formula & space group & system & method & remark & highest zone-center phonon [cm⁻¹] \\
\hline
tetragonal VAu & P4/nmm & - & PET-OMat-S (machine-learned potential) & without LO-TO splitting & 202 \\
tetragonal K2Te & P4/nmm & - & r²SCAN & without LO-TO splitting & 150 \\
SnSe & P3m1 & - & LDA & doubtful: it relaxed to a cell whose proportions differ from the given one's by over 8%; without LO-TO splitting & 163 \\
tetragonal Ag4SnBi & P4/mmm & - & r²SCAN & without LO-TO splitting & 137 \\
monoclinic SrHfV2O8 & C2/m & - & r²SCAN & without LO-TO splitting & 973 \\
InFeB2O6 & R-3 & +2% uniaxial strain along [11-20], other dimensions held & MACE-MPA-0 (machine-learned potential) & not the ground state; without LO-TO splitting & 1114 \\
cubic AlIn3P4 & P-43m & -1% uniaxial deformation along [111] & r²SCAN & without LO-TO splitting & 401 \\
orthorhombic RbNaAuAs & Ama2 & - & r2SCAN+D4 & without LO-TO splitting & 217 \\